Formula & Space group & System & Method & Remark & Result \\
\hline
baddeleyite (zirconia) & - & Sr dopant on a Zr site, total magnetization (μB): 1 for q = -1, 0 for q = -2 & HSE06 & one charge is never the lowest (negative U); from an extrapolated curve; such values missed their lab check & Franck–Condon energy EFC in final charge state -1, from the ground-state geometry of initial charge state -2 1.29 eV; Huang–Rhys factor in charge state -1, starting from the geometry of charge state -2 33 \\
a-Ga-Zn-O (cation ratio Ga:Zn = 1:1) & - & O atom (neighbours Ga at 1.88 Å (which has 4 O), Ga at 1.88 Å (4 O), Ga at 1.89 Å (4 O); 2.84 Å from the defect) at an O vacancy holding one H (charge +1; as H on metal; the missing O was bonded to 1 Ga and 3 Zn; nearest metals Zn at 2.0 Å, Zn at 2.0 Å, Ga at 2.1 Å, Zn at 2.1 Å and Ga at 3.2 Å) & r2SCAN & such values missed their lab check; a learned potential made the glass & ¹⁷O C_Q 5.66 MHz; electric-field-gradient (EFG) asymmetry η 0.37 \\
amorphous phase of In-Ga-Zn-O with 2:3:1 cation stoichiometry & - & In atom (bonded to 6 O; 3.70 Å from the defect) at an O vacancy with one H 6.0 Å away (charge -1; as H on metal; the missing O was bonded to 1 In and 2 Ga; the metals nearest to the vacant site are In at 2.0 Å, Zn at 2.3 Å, Ga at 2.5 Å, Ga at 3.0 Å and In at 3.1 Å) & r2SCAN & not checked against measurements; a learned potential made the glass; it may ionize in a larger cell; metals trap two of the electrons, and in HSE06 such forms are almost never as stable as charge +1; without the cell's charged background, about 0.2 eV higher per unit of positive charge; with the core hole its sign may differ & initial-state contribution to the In 1s binding energy shift from the average over In atoms in the defect-free film -0.07 eV; initial-state indium 1s core-electron binding energy minus that of the same atom without the defect 0.23 eV \\
reaction of TiCl3F with HCl to form TiCl4 and HF in the gas phase & - & - & ωB97X-D3(BJ) & - & entropy of reaction at 298 K and 1 bar -14.2 J/(mol K); zero-point energy correction to the reaction enthalpy 4.1 kJ mol⁻¹ \\
bare θ-TaN(0001), ending in Ta & - & etch step CHF3(g) → CF (on 3 Ta) + F (on 1 Ta) + F (on 3 Ta) + H (on 1 Ta), where that H hasn't left its own atom, but only leans on the surface (CHF3 breaking its C-F bond), 0.89 nm² cell & rev-vdW-DF2//r²SCAN+rVV10 & not checked against measurements; its electronic state is in doubt; the surface is metastable, as it has a lower form & E_ads before reaction (negative = bound) -0.12 eV; energy change from the separated reactants to the product -4.88 eV \\
the reactant complex of the gas-phase ligand exchange TiH2I2 + BH3 → TiH3I + BH2I & - & singlet & r²SCAN-D4//ωB97X-D3(BJ) & not checked against measurements & H_rel (298 K, separated reactants as zero) -247.0 kJ mol⁻¹ \\
first transition state in the aqueous cleavage of the Si-Si bond of SiH3-SiH3 (a cluster model of silicon) by HF2⁻ & - & 4 further explicit waters, etchant at 1 mol/L, associative path; at this point: Si-F forms & B3LYP-D4/C-PCM & - & d(Si–Si) for the bond to the leaving group 2.337 Å; imaginary-mode frequency νi (magnitude) 78 cm^-1; r(Si–F, forming) 2.246 Å; angle of the bond being formed to the leaving-group bond 77 ° \\
ordered Hf0.5Zr0.5O2 & Pc & Ta dopant on a Hf site, polar orthorhombic phase, Hf and Zr in alternate (001) planes, charge 0, spin 1/2, about C1 symmetry, nucleus: Zr with 7 O at 2.04 to 2.26 Å, 3.92 Å from the atom with the most spin & DD-PBE0 on HSE06 geometries & not checked against measurements & CQ(⁹¹Zr) 17.2 MHz \\
unmodified rhodium (111) & - & ordered monolayer of the phosphonic acid C11H23O3P (R-PO(OH)2 → RPO3H* + ½ H2, R = undec-10-enyl), surface density 4.6 molecules per nm², 2 in each cell & r²SCAN+rVV10 on rev-vdW-DF2 geometries & not checked against measurements & energy change per molecule on reaction of the gas with the uncoated surface (negative if energy is released) -2.54 eV; work function of the unfunctionalized surface 5.25 eV \\
LaAlO3 in non-crystalline form & - & reaction Al-O + H2 → Al-H + H-O of one molecule with one Al-O bond, single site picked for low TS energy, d(Al–O) = 1.78 Å, attacked Al coordination 4 O, leaving O coordination 3 Al + 1 La, angles to the bond at that O = 91°, 92°, 175° & r²SCAN on r²SCAN+rVV10 geometries & barely checked against measurements; a learned potential made the glass; probably about 0.2 eV too low, to judge by coupled cluster on molecules; the search is unsure in glasses with a metal; the attacked bond doesn't fully break & E(TS) − E(free molecule) − E(empty glass) 1.00 eV; ΔE‡ relative to the molecule's lowest minimum beside the bond 0.90 eV \\
baddeleyite-type hafnium oxide & - & Lu dopant on a Hf site adjacent to an O monovacancy, 3-fold Hf-coordinated O site, mean distance 2.08 Å, total magnetic moment 1 μB for q = 0 and 0 μB for q = -1 & DD-r²SCAN & the host also self-traps holes; such values missed their lab check & emission FWHM at 0 K for hole capture in charge state -1 0.48 eV \\
fluorine-passivated Si(100)-2×1 surface with one fluorine atom on each dimer atom & - & etch step (*Si)2(*SiF)SiF + F2(g) → (*Si)2SiF2 + *SiF2 (F2 breaking the Si-Si dimer bond; doped with P; P in place of a subsurface Si, two bonds from the site), A_cell = 1.18 nm² & rev-vdW-DF2//r²SCAN+rVV10 & not checked against measurements; a state is metallic, and so sensitive to the k-mesh; for very heavy doping, and the dopant's effect is uncertain by about 0.1 eV & E_rxn (product minus isolated reactants) -7.85 eV \\